First-principles data

| Crystal | Case | Theory | Remark | Result |
|---|---|---|---|---|
| gaseous Pt(CO)2(SMe2) | name: dicarbonyl(dimethyl sulfide)platinum | ωB97M-V//ωB97X-D3(BJ) | - | Pt 5d AO contribution to the ionized MO (vertical ionization) 38 %; S 3p AO contribution to the ionized MO (vertical ionization) 29 %; C 2p AO contribution to the ionized MO (vertical ionization) 12 %; O 2p AO contribution to the ionized MO (vertical ionization) 10 %; C 2s AO contribution to the ionized MO (vertical ionization) 4 %; RMS radius of the vertically ionized orbital 2.1 Å |
| gaseous PtOF | name: fluorooxoplatinum | ωB97M-V//ωB97X-D3(BJ) | a ground state's spin is unsure; spin-contaminated | Pt 5d AO contribution to the ionized MO (vertical ionization) 55 %; F 2p AO contribution to the ionized MO (vertical ionization) 28 %; O 2p AO contribution to the ionized MO (vertical ionization) 16 %; RMS radius of the vertically ionized orbital 1.4 Å |
| gaseous Pt(C2H4)(CO)2 | name: dicarbonyl(ethylene)platinum | ωB97M-V//ωB97X-D3(BJ) | - | Pt 5d AO contribution to the ionized MO (vertical ionization) 44 %; C 2p AO contribution to the ionized MO (vertical ionization) 33 %; C 2s AO contribution to the ionized MO (vertical ionization) 12 %; RMS radius of the vertically ionized orbital 1.7 Å |
| gaseous PtBr(CO)2 | name: bromodicarbonylplatinum | ωB97M-V//ωB97X-D3(BJ) | - | Pt 5d AO contribution to the ionized MO (vertical ionization) 39 %; Br 4p AO contribution to the ionized MO (vertical ionization) 22 %; C 2s AO contribution to the ionized MO (vertical ionization) 17 %; C 2p AO contribution to the ionized MO (vertical ionization) 9 %; Pt 6s AO contribution to the ionized MO (vertical ionization) 4 %; hole-orbital weight outside the occupied free-atom shells (vertical ionization) 6 % |
| gaseous PtCp(OH) | name: (cyclopentadienyl)(hydroxo)platinum | ωB97M-V//ωB97X-D3(BJ) | - | Pt 5d AO contribution to the ionized MO (vertical ionization) 44 %; C 2p AO contribution to the ionized MO (vertical ionization) 30 %; Pt 6s AO contribution to the ionized MO (vertical ionization) 18 %; O 2p AO contribution to the ionized MO (vertical ionization) 6 %; RMS radius of the vertically ionized orbital 1.9 Å |